First-principles data

According to rev-vdW-DF2, CH2N(CH2)CHC(CH2)O adsorbed on Cu(111) has a shortest bond from adsorbate C to surface Cu of 2.06 Å, a shortest bond from adsorbate O to surface Cu of 2.02 Å, a longest C-C bond length within the adsorbate of 1.46 Å, a C-O bond length within the adsorbate of 1.30 Å and a longest C-N bond length within the adsorbate of 1.44 Å.